First-principles data

Crystal	Symmetry	Case	Method	Remark	Result
CdSiO$_{3}$	C2/m	under biaxial strain of -3% in the (100) plane	DFT-PBE	doubtful	m$_{h}$* (harmonic average over directions) 2.132 m_e; energy difference ΔE with respect to the unstrained lattice 15.47 meV per atom
Ca$_{3}$Al$_{2}$N$_{4}$	C2/c	-	DFT-PBEsol	-	m$_{h}$* (harmonic average over directions) 0.778 m_e
TiSiP$_{2}$O	Cc	-	DFT-PBE	doubtful: the gap is so narrow that the bands may be inverted	m$_{h}$* (harmonic average over directions) 0.248 m_e
Be2C	Fm-3m	-	DFT (r2SCAN)	-	m$_{h}$* (harmonic average over directions) 0.298 m_e